Simulation summary

LaMnSbO (P4/nmm), transition: Néel
functional: r²SCAN linear response
Curie-Weiss temperature by linear response: -2065 K

SrPd5Sb3 (Cmcm)
functional: r2SCAN
net magnetic moment: 0.00 μB/atom

LiAg2InF6 (Fm-3m)
functional: r2SCAN
shear modulus: 16.5 GPa
Young's modulus: 46 GPa

K4MnPtS4 (C2/c)
functional: r2SCAN
density: 3.53 g/cm³
cohesive energy: 3.58 eV/atom

Tl4AgInTe4 (I222)
functional: PBEsol
formation energy: -0.20 eV/atom

Cu3(OH)2F4 (P2_1/c)
functional: HSE06
computed least direct gap: 4.12 eV

(BrCl)(ICl) (Cm)
functional: r²SCAN+D4
density: 3.59 g/cm³

RhPb2 (I4/mcm)
functional: r2SCAN
net magnetic moment: 0.00 μB/atom